Q: What does r²SCAN give for TiMnNiAl [F-43m] (at 600 K)?
A: The median free path (heat carriers) is 17 nm, the median speed (heat carriers) is 3.6 km/s and the median lifetime (heat carriers) is 6.2 ps.

Task: estimate the r2SCAN+U result for BiCrTiO₆ [P4₂nm, tetragonal] (at 600 kelvin).
Answer: median free path (heat carriers) 25 nm, median speed (heat carriers) 3.2 km/s and median lifetime (heat carriers) 6.9 ps

Task: estimate the r²SCAN result for Y2SiO4(CO3) [P-1] (at 300 K).
Answer: median free path (heat carriers) 25 nm, median speed (heat carriers) 3.4 km/s and median lifetime (heat carriers) 7.2 ps

Task: estimate the r²SCAN result for Al₅C₃N [P6₃/mmc, hexagonal] (at 600 kelvin).
Answer: median free path (heat carriers) 6.9 nm, median speed (heat carriers) 5.2 km/s and median lifetime (heat carriers) 1.5 ps

Task: estimate the r2SCAN+rVV10 result for NbSe₃ [P2₁/m, monoclinic] (at 300 kelvin).
Answer: median free path (heat carriers) 54 nm, median speed (heat carriers) 2.0 km/s and median lifetime (heat carriers) 23 ps

Q: What does r²SCAN give for AlCrS₃ [Pnma, orthorhombic] (at 300 kelvin)?
A: The median free path (heat carriers) is 100 nm, the median speed (heat carriers) is 2.9 km/s and the median lifetime (heat carriers) is 34 ps.

Task: estimate the r²SCAN result for La₂ScGaO₆ [P2₁/c, monoclinic] (at 600 kelvin).
Answer: median free path (heat carriers) 24 nm, median speed (heat carriers) 3.2 km/s and median lifetime (heat carriers) 7.9 ps

Task: estimate the r2SCAN+U result for La2CoMnO6 [R-3] (at 600 K).
Answer: median free path (heat carriers) 1.0 nm, median speed (heat carriers) 2.3 km/s and median lifetime (heat carriers) 0.56 ps